First-principles data

bixbyite In2O3, F(i) center, charge 0, spin 1/2, about C1 symmetry, nucleus: In with 6 O at 2.16 to 2.26 Å and 1 F at 2.17 Å, 2.17 Å from the atom with the most spin | HSE06 hybrid DFT (remark: the isotropic part lacks core polarization) | ¹¹⁵In hyperfine A-tensor eigenvalue with the smallest absolute value -65.0 MHz | ¹¹⁵In A-tensor principal component (middle in magnitude) -67.0 MHz | A(¹¹⁵In) principal value (largest in magnitude) -69.4 MHz
InGaZnO4 (indium gallium zinc oxide) (space group P2/m), Sn(Ga)-V(Zn) complex, Ga and Zn ordered in rows, charge 0, spin 1/2, about C1 symmetry, nucleus: In with 6 O at 2.13 to 2.22 Å, 2.22 Å from the atom with the most spin, the lower in isotropic coupling's size of 2 such | HSE06 hybrid DFT (remark: this charge is never the stable one; the isotropic part lacks core polarization) | ¹¹⁵In hyperfine A-tensor eigenvalue with the smallest absolute value -168 MHz | ¹¹⁵In A-tensor principal component (middle in magnitude) -171 MHz | A(¹¹⁵In) principal value (largest in magnitude) -173 MHz